Formula	Space group	Method	Calculated band-gap energy [eV]
Tl2CdGeTe4	I-42m	G0W0 with spin-orbit coupling	0.85
BaPd2Ge	Pmmn	r²SCAN+rVV10	0.00